Simulation summary

TiRh6Al5 (Cmmm) / GGA-PBEsol / density of states within about 0.4 eV of the Fermi level 0.479 states/eV per atom / shear modulus (Hill average) 82.72 GPa / Young's modulus (Hill average) 219.7 GPa / Poisson's ratio (Hill average) 0.328 / longitudinal speed of sound in a polycrystal 6.245 km/s / transverse speed of sound in a polycrystal 3.161 km/s
La3YIn4 (P4/mmm), neutral In-on-La antisite (8-fold site), 32-atom cell / GGA-PBEsol / density of states within about 0.4 eV of the Fermi level 0.766 states/eV per atom
Ta3CrAl2C2 (P3m1), neutral tantalum vacancy (site 2 of 3), periodic cell with 32 atoms / optB88-vdW / density of states within about 0.4 eV of the Fermi level 0.481 states/eV per atom
Hf2Ti3Nb3C4 (P3m1) / r²SCAN+SOC / density of states within about 0.4 eV of the Fermi level 0.631 states/eV per atom